Simulation summary

We ran DFT-PBE on CuAl3 in I4/mmm (constrained to the AgAl3 lattice) and found that its density of states within about 0.2 eV of the Fermi level is 0.358 states/eV per atom and its mean Fermi velocity is 12.81 10⁵ m/s.
When NbCrN in P4/nmm (-1.2% biaxial strain in the (001) plane) is calculated with LAK, the density of states within about 0.2 eV of the Fermi level is 0.350 states/eV per atom.
When ordered Ta0.5Nb0.5ZrSi2 in Pmmm is calculated with LAK, the density of states within about 0.2 eV of the Fermi level is 0.427 states/eV per atom.
We ran PBEsol+SOC on indium (In) in Fm-3m and found that its density of states within about 0.2 eV of the Fermi level is 0.462 states/eV per atom and its mean Fermi velocity is 14.05 10⁵ m/s.